Simulation summary

Calculations on WRuCu2Al6 (Amm2) with HSE yield a theoretical band gap of 0.00 eV. With GGA-PBEsol, we obtain for ThCr2Si2-type TbFe2Ge2(100) surface (4.0 Å thick film) a theoretical band gap of 0.00 eV. With HSE12s, we obtain for TaNi5 (C2/m) a theoretical band gap of 0.00 eV. With HISS, we obtain for the (010) surface of SnGeTe2 (Cm) (6.4 Å film) a theoretical band gap of 0.66 eV. With HSE, we obtain for MgZr2Sn (I4/mmm) a theoretical band gap of 0.00 eV. Calculations on Ca2NH(001) surface (Fd-3m) (12.5 Å thick film) with HSE12s yield a theoretical band gap of 2.23 eV. With HSE, we obtain for RuPtNi2Al4 (P4mm) a theoretical band gap of 0.00 eV. With v2-sregTM, we obtain for the (001) surface of Ca2Pd6Sb (C2/m) (12.1 Å film) a theoretical band gap of 0.00 eV.